ordered Ba0.5Sr0.5Te [R3m, rhombohedral] was studied in PBEsol, where its polycrystalline longitudinal sound velocity equals 3.329 km s⁻¹, its polycrystalline shear wave velocity equals 1.855 km s⁻¹ and its Debye temperature from elastic wave velocities equals 181.4 K.
Within PET-OMat-S (machine-learned potential), Sc2AlN3 [P-3m1, trigonal] (biaxially strained by +2.4% in the (0001) plane) is found to have a V/N of 10.9 Å3/atom.
SnSi6C [P-42m, tetragonal] (biaxially strained by -1.2% in the (001) plane) was studied in SCAN+rVV10, where its calculated VBM–CBM gap equals 0.00 eV.
HfNiP [P-6m2, hexagonal] was studied in r2SCAN-L, where its DOS within ~0.2 eV of E_F equals 0.546 states/eV per atom and its ⟨v_F⟩ equals 4.154 10⁵ m/s.
Within HSE06, CrPb4 [Im-3m, cubic] (remark: not the ground state) is found to have a calculated VBM–CBM gap of 0.00 eV.
HfTaPt4 [Pmmm, orthorhombic] was studied in rev-vdW-DF2, where its DOS within ~0.2 eV of E_F equals 0.306 states/eV per atom.
PdMn7 [Fm-3m, cubic] (biaxially strained by -1% in the (001) plane) was studied in r2SCAN, where its electron spin polarization in an energy window around E_F equals -60.15 % and its maximum spin magnetic moment on a single atom equals 3.851 Bohr magnetons.
Within r2SCAN, Ti4N [Pm-3m] is found to have a compression modulus of 166 GPa.